compound, space group, case, functional, remark, result
delta-molybdenum mononitride, P6_3mc, "neutral Mo-site vacancy (site 2 of 2), periodic cell with 32 atoms", DFT (LDA), -, DOS near E_F (about ±0.4 eV) 0.432 states/eV per atom
A15 triniobium aluminide, -, -, optB88-vdW, -, DOS near E_F (about ±0.4 eV) 1.263 states/eV per atom
MnP-type NiSi, Pnma, "Ga substituting for Si, under -0.5% of biaxial strain in the (001) plane, 25% Ga", DFT (r2SCAN), -, DOS near E_F (about ±0.4 eV) 0.245 states/eV per atom
RuCo3Al4, P4/mmm, "neutral Co-on-Al antisite (8-fold site), 32-atom cell", DFT-PBEsol, -, DOS near E_F (about ±0.4 eV) 0.629 states/eV per atom; spin polarization near E_F -13.73 %; largest local spin magnetic moment μ_spin 1.733 μB
RhCuAl4, I422, "Mn on the Cu site, on 1 of 4 sublattice sites", DFT-PBE, -, DOS near E_F (about ±0.4 eV) 0.436 states/eV per atom; spin polarization near E_F -2.61 %; largest local spin magnetic moment μ_spin 1.752 μB
ordered Zr0.25Ti0.75N, Cmmm, -, vdW-DF-cx, -, DOS near E_F (about ±0.4 eV) 0.413 states/eV per atom
TaNb2N3, P2_1/m, -, PW91, -, DOS near E_F (about ±0.4 eV) 0.408 states/eV per atom
SnSi2Ge3, P3m1, "P on the Ge site (next to 3 Si and 1 Sn), P doping level: 16.7%", WC, "doubtful: the average over energy may be far from the value at the Fermi level itself, and can even change the other way", DOS near E_F (about ±0.4 eV) 0.174 states/eV per atom
LiPd7, Fm-3m, -, r2SCAN+rVV10, doubtful, DOS near E_F (about ±0.4 eV) 1.112 states/eV per atom
Li2AuGa, F-43m, "Mn on the Li site (next to 4 Ga and 4 Li), on 1 of 16 sublattice sites", DFT-PBEsol, -, DOS near E_F (about ±0.4 eV) 0.333 states/eV per atom; spin polarization near E_F -10.29 %; total spin magnetic moment of the cell 3.446 μB; largest local spin magnetic moment μ_spin 3.422 μB
LaRu2P2, I4/mmm, "neutral Ru-on-La antisite, 25-atom cell", MS2, -, DOS near E_F (about ±0.4 eV) 0.421 states/eV per atom
Ta2MoReS4Te4, Pm, -, r2SCAN+rVV10, doubtful, DOS near E_F (about ±0.4 eV) 0.253 states/eV per atom
RuO2, P42/mnm, -, DFT-PBEsol, -, DOS near E_F (about ±0.4 eV) 0.638 states/eV per atom
AgCu2Sn, P2_1/m, -, r2SCAN+rVV10, -, DOS near E_F (about ±0.4 eV) 0.233 states/eV per atom
SnHfNb2S8, P3m1, -, DFT (LDA), -, DOS near E_F (about ±0.4 eV) 0.335 states/eV per atom
Cu2Ag2In3Sn, Pmm2, -, DFT (r2SCAN), -, DOS near E_F (about ±0.4 eV) 0.319 states/eV per atom